DFT results

At the optB86b-vdW level, trigonal AlGaN₂ (space group P3m1, no. 156) (-1.5% uniaxial strain along [1-100], other dimensions held) shows a mean electron effective mass of 0.24 m_e.
According to PBEsol, trigonal InAl₂P₃ (space group P3m1, no. 156) has a mean electron effective mass of 0.34 m_e.
According to TPSS, a 2D sheet of BiSbTe₃ has a mean electron effective mass of 0.10 m_e.
According to optB88-vdW, trigonal Pb₂ZnSeTe₂ (space group P3m1, no. 156) has a mean electron effective mass of 0.19 m_e.
According to optB88-vdW, trigonal SrBa₂F₆ (space group P3̄m1, no. 164) (+3.38% shear strain between [0001] and [11-20]) has a mean electron effective mass of 0.48 m_e.
At the PBEsol level, tetragonal Mg₅ZnSe₆ (space group P4/mmm, no. 123) shows a mean electron effective mass of 0.31 m_e.
According to r2SCAN, SrAl2ZrO6 (space group P4/mmm) (at 8 GPa) has a mean electron effective mass of 0.62 m_e.
At the PBEsol level, beta-NaS (space group P63/mmc) shows a mean electron effective mass of 0.44 m_e.
At the PBEsol level, rhombohedral silver tantalate (space group R3̄c, no. 167) shows a mean electron effective mass of 0.45 m_e.
At the PBE+D3(BJ) level, trigonal Mo₄SSe₇ (space group P3m1, no. 156) (-1% biaxial strain in the (0001) plane) shows a mean electron effective mass of 0.55 m_e.
According to LDA+U, a sheet of ScCl3 has a mean electron effective mass of 1.68 m_e.
At the AM05 level, cubic Ag₂LiScCl₆ (space group Fm3̄m, no. 225) (at 1.5 GPa) shows a mean electron effective mass of 0.34 m_e.
According to PBE, hexagonal stannic oxide (space group P6₂22, no. 180) has a mean electron effective mass of 0.36 m_e. In experiments on SnO2 (P42/mnm), the electron mass is 0.3 m_e (density-of-states).
At the r2SCAN level, trigonal germanium carbide (space group P3m1, no. 156) (-1.5% biaxial strain in the (0001) plane) shows a mean electron effective mass of 0.71 m_e.
At the r2SCAN level, trigonal InBN₂ (space group P3m1, no. 156) shows a mean electron effective mass of 0.18 m_e.
According to PBEsol, Ga5P2As3 (space group R3m) (-1.5% biaxial strain in the (0001) plane) has a mean electron effective mass of 0.07 m_e.
At the LDA level, rhombohedral LaAgO₂ (space group R3̄m, no. 166) shows a mean electron effective mass of 0.61 m_e.
According to r²SCAN+rVV10, orthorhombic WMo₃S₈ (space group Pmm2, no. 25) (+2% biaxial strain in the (010) plane) has a mean electron effective mass of 0.59 m_e.
According to PBEsol, cubic antiperovskite Na₃OCl (-1% biaxial strain in the (111) plane) has a mean electron effective mass of 0.35 m_e.
According to GLLB-SC, Ruddlesden-Popper Sr2ZrO4 (space group I4/mmm) (remark: doubtful) has a mean electron effective mass of 0.62 m_e.
According to LAK, tetragonal ScSi₂NbO₈ (space group I4̄m2, no. 119) has a mean electron effective mass of 2.29 m_e.
At the WC+SOC level, a 2D sheet of ZrSSe shows a mean electron effective mass of 0.40 m_e.
According to PBE, anti-Ruddlesden-Popper Sr4Sb2O (space group I4/mmm) has a mean electron effective mass of 0.22 m_e.
At the PBE+D3 level, LiNbO3-type zinc metagermanate (-2% biaxial strain in the (0001) plane) shows a mean electron effective mass of 0.21 m_e.
According to PBE, BaSnZr2O6 (space group Cmcm) has a mean electron effective mass of 0.64 m_e.
At the GFN1-xTB (tight binding) level, orthorhombic HfTi₃O₈ (space group C222, no. 21) (-1.2% uniaxial strain along [010]) (remark: doubtful) shows a mean electron effective mass of 1.18 m_e.
According to PBE, orthorhombic aluminium tantalate (space group Cmc2₁, no. 36) (remark: doubtful) has a mean electron effective mass of 2.09 m_e.
At the vdW-DF-cx level, SnCl4 (space group P2/c) shows a mean electron effective mass of 0.77 m_e.
At the PBE level, monoclinic TaSbO₅ (space group Pm, no. 6) shows a mean electron effective mass of 0.50 m_e.
At the r²SCAN+rVV10 level, tetragonal lithium aluminum iodide (space group P4̄m2, no. 115) shows a mean electron effective mass of 0.21 m_e.
According to PBEsol, monoclinic LaScBr₄Cl₂ (space group Pm, no. 6) (-1.5% uniaxial strain along [001]) (remark: doubtful) has a mean electron effective mass of 2.01 m_e.
According to LDA, CaZn2P2 (space group P-3m1) (+1% biaxial strain in the (0001) plane) has a mean electron effective mass of 0.31 m_e.